DFT results

tetragonal GeO<sub>2</sub>, H at an interstitial site, charge +1, Cs symmetry, local vibrational mode: the highest of 4, mainly a stretch of O-H by r2SCAN (remark: rough, as the stretch pulls hard on its neighbours) => deuterium isotopic shift Δν in the harmonic approximation (D substituted for the defect H) -894.1 cm⁻¹, H/D wavenumber ratio in the harmonic approximation on deuteration of the defect 1.373, ¹⁶O → ¹⁸O isotope shift of the harmonic frequency for an O atom 0.99 Å from the defect H atom -10.8 cm⁻¹
W(110) (clean surface), tetrakis(dimethylamido)hafnium adsorbed on a full inhibitor layer of methanesulfonic acid (bound by MeSO3H → CH3SO3* + ½ H2; 6.1 per nm²), 1.48 nm² periodic slab model by transition-state theory on optB88-vdW//r2SCAN+rVV10 (remark: not checked against measurements; with estimated vibrations) => activation energy for molecular desorption from the Arrhenius equation at 250 °C 0.85 eV, base-10 logarithm of the rate constant for desorption of the intact molecule in s⁻¹ at 150 °C 9.0, base-10 logarithm of the rate constant for desorption of the intact molecule in s⁻¹ at 250 °C 11.0, base-10 logarithm of the rate constant for desorption of the intact molecule in s⁻¹ at 350 °C 12.2
subsurface interstitial O under the Al-terminated Al3Ta(110) surface, the most weakly bound atom of an adsorbed layer of 10.0 O atoms/nm² (7 per cell), with the others left on the surface, most stable site 2.15 to 5 Å deep by rev-vdW-DF2 => vertical position of O above the clean surface's outermost atoms -3.42 angstrom, r(O–nearest Al) 1.86 angstrom, r(O–nearest Ta) 2.15 angstrom, distance from O to its nearest O neighbor in the adlayer 4.57 angstrom, QTAIM charge of O -1.75 e
diamond cubic Si in Fd-3m, Au on Si's site next to C on Si's site, charge 0, spin 1/2, about Cs symmetry by HSE06 => total net spin on gold atoms 0.18 electrons, total net spin on carbon atoms 0.01 electrons, total net spin on silicon atoms 0.81 electrons
gas-phase reaction SiBr2Cl2 → SiBr2Cl + Cl by r2SCAN-D4//PBE0-D3(BJ) (remark: not checked against measurements) => ΔH<sub>rxn</sub> at 298 K 429.4 kJ/mol
surface reaction Hf(CH<sub>3</sub>)<sub>2</sub>_ads → Hf(CH<sub>2</sub>)(CH<sub>3</sub>)_ads + H_ads on HfN(100), Hf/N termination by RPBE//rev-vdW-DF2 (remark: this method puts whole depositions too far uphill; the program warned about an electronic state) => Δ<sub>r</sub>E for separately adsorbed species -0.03 eV
SiN(CH<sub>3</sub>)<sub>2</sub>* on Si-terminated Mo<sub>5</sub>Si<sub>3</sub>(110) by optB88-vdW//rev-vdW-DF2 (remark: the same calculation in rev-vdW-DF2 missed its lab check) => E<sub>f</sub> (vs. CH<sub>4</sub>(g), NH<sub>3</sub>(g), SiH<sub>4</sub>(g), H<sub>2</sub>(g)) 0.50 eV
the reaction Ir(C2H4)2(acac)(g) + 1/2 chd(g) → Ir(s) + Hacac(g) + 1/2 C6H6(g) + 2 C2H4(g), Hacac: acetylacetone (enol), acac: acetylacetonate, chd: 1,3-cyclohexadiene by r2SCAN+rVV10//rev-vdW-DF2 (remark: this method missed its lab check, putting depositions too far uphill) => ΔE<sub>rxn</sub> (electronic) -0.44 eV, free energy of reaction, ΔG<sub>r</sub>, at 200 °C and a partial pressure of 1 bar for each gas -2.10 eV, free energy of reaction, ΔG<sub>r</sub>, at 300 °C and a partial pressure of 1 bar for each gas -2.42 eV, free energy of reaction, ΔG<sub>r</sub>, at 400 °C and a partial pressure of 1 bar for each gas -2.73 eV
CuAl2 in I4/mcm, interstitial S, under 1 bar of S2, if no compound forms by PBEsol on rescaled r2SCAN geometries (remark: not checked against measurements) => log10 of the sulfur solubility (atoms per host atom) at 400 °C -3.1, log10 of the sulfur solubility (atoms per host atom) at 800 °C -3.9
iPrOH adsorbed on amorphous SiO2 with 2.1 OSiMe3 and 2.1 OH per nm², adsorbed without dissociation, 0.69/nm² by ωB97M-V//r2SCAN+rVV10 (remark: not checked against measurements; distant slab atoms move, so it may depend on the cell's size; one small patch, and a learned potential made the glass; the surface is metastable, as it has a lower form) => electronic adsorption energy ΔE<sub>ads</sub>, exothermic negative -0.88 eV
amorphous oxide with a metal composition of In:Ga:Zn = 1:1:2, Zn atom (bonded to 4 O at 1.92 to 2.09 Å), defect-free, melt-quenched sample 3 by LAK on r2SCAN geometries (remark: such values missed their lab check; a learned potential made the glass) => C_Q(⁶⁷Zn) 28.6 MHz
δ-ZnCl2(100), reaction Zn* + 2 Cl* + CH3CN(g) → Zn vacancy + ZnCl2(CH3CN)(g) at a top Zn atom (originally bonded to 4 Cl), 1.82 nm² cell by ωB97M-V//r2SCAN+rVV10 (remark: not checked against measurements) => overall ΔE per removed atom 1.89 eV
the gas-phase dissociative ionization e⁻ + ZrCl3(NCO) → ZrCl3 + NCO⁺ + 2 e⁻ by r2SCAN-D4//ωB97X-D3(BJ) (remark: not checked against measurements) => 0 K thermochemical limit for the reaction 16.70 eV
SiMe3(NHSiMe3) adsorbed on bare Si0.5Ge0.5(100), with buckled dimers (p(2×2)), adsorbed without dissociation, 0.82/nm² by RPBE-D3//r2SCAN+rVV10 (remark: the same calculation in r2SCAN+rVV10 missed its lab check; one random arrangement of the alloy) => electronic adsorption energy ΔE<sub>ads</sub>, exothermic negative -0.59 eV
gaseous tris(acetylacetonato)gallium (Ga(acac)3), Ga atom (bonded to 6 O), free gas-phase molecule by r2SCAN on r2SCAN+rVV10 geometries => net Bader charge of the gallium atom in the ground state 2.05 e, final-state Bader charge of Ga, including the core-hole charge 2.47 e
interstitial hydrogen in amorphous gallium zinc oxide (Ga:Zn = 1:5), -1 charge state, H–Ga and H–Zn bond lengths 1.60 and 1.76 Å, shortest H···O distance 2.52 Å by r2SCAN (remark: a learned potential made the glass; this method's wavenumbers just missed their lab check) => maximum harmonic vibrational wavenumber of H 1788 cm⁻¹, net atomic charge of H from Bader analysis -0.43 e
zinc-blende GaAs in F-43m, Si-vacancy pair (Si<sub>Ga</sub>–V<sub>As</sub>), total magnetic moment 0 μB for q = 0 and 1 μB for q = -1 by HSE06 + one-dimensional multiphonon theory (remark: the same atoms are lower as another defect; one vibration describes it poorly; such values missed their lab check badly, and real capture can be far faster) => direct multiphonon electron capture cross-section at 300 K, charge state 0 5.2e-16 cm², direct multiphonon electron capture cross-section at 150 K, charge state 0 2.6e-16 cm², direct multiphonon electron capture cross-section at 450 K, charge state 0 5.6e-16 cm², electron capture coefficient C<sub>n</sub> at 300 K by direct multiphonon capture, initial charge state 0 2.5e-08 cm³/s, E<sub>σ</sub> for electron capture near 300 K, initial charge state q = 0 0.01 eV
InGaZnO<sub>4</sub> quenched into the amorphous state at 270 K ps⁻¹, O atom (of a hydroxyl; neighbours Ga at 1.89 Å (which has 4 O), Zn at 2.00 Å (4 O), In at 2.48 Å (6 O); H at 1.017 Å; 1.02 Å from the defect) at interstitial H (charge +1; as a hydroxyl; nearest metals Zn at 2.4 Å, In at 2.6 Å, Ga at 2.6 Å, In at 2.8 Å and In at 2.9 Å) by LAK on r2SCAN geometries (remark: such values missed their lab check; a learned potential made the glass) => nuclear quadrupole coupling constant C_Q of ¹⁷O -4.47 MHz, η (EFG) 0.69
antipolar o-HfO<sub>2</sub> (Pbca) doped with 3.12 cat.% V and with N on 1.56% of the anion sites, fully relaxed Hf<sub>31</sub>VO<sub>63</sub>N supercell, one special quasi-random structure by LDA (remark: not checked against measurements) => energy relative to the polar o-phase (Pca2_1) -17.0 meV per formula unit
gaseous AsBr⁻, doublet, anion of: arsenic monobromide by ωB97X-D3(BJ) => ZPVE 0.016 eV, harmonic vibrational wavenumber 251 cm⁻¹
the gas-phase dissociative ionization e⁻ + Mg(thd) → Mg⁺ + thd + 2 e⁻, thd: 2,2,6,6-tetramethyl-3,5-heptanedionato by PBE0-D3(BJ)//ωB97X-D3(BJ) (remark: not checked against measurements) => 0 K thermochemical limit for the reaction 11.00 eV
aqueous-phase reaction between H<sub>2</sub>O and GeH(OH)(GeH<sub>3</sub>)<sub>2</sub> forming GeH<sub>4</sub> and GeH(OH)<sub>2</sub>(GeH<sub>3</sub>), in pure water, 1 M undissociated molecules, continuum solvation only by DLPNO-CCSD(T)/CBS//B3LYP-D4 plus ωB97M-V/SMD solvation (remark: checked against only a few measurements) => Δ<sub>r</sub>G(25 °C) -12.7 kJ/mol
sixth intermediate in the aqueous cleavage of the Si-N bond of Si(NHSiH3)2F-NHSiH3 (a cluster model of silicon nitride) by HF with H3O⁺, 3 further explicit waters, etchant at 1 mol/L, its parts already together, associative path; at this point: adduct by B3LYP-D4/C-PCM => silicon–nitrogen separation along the bond to the leaving group 1.937 angstrom, new Si–O bond length 1.718 angstrom, ∠(new bond, bond to LG) 88 °
incorporated water (one molecule, as H2O or two hydroxyls) in amorphous In-Ga-Zn-O with [In]:[Ga]:[Zn] = 10:1:1, mean over sites beside voids, Fermi level at the conduction band minimum, against water vapour by DD-PBE0 (remark: a learned potential made the glass; not checked against measurements, and a related check on crystals missed; without dispersion) => formation energy (charge 0, as two hydroxyls) -1.22 eV, formation energy (charge 0, as a whole molecule) -0.49 eV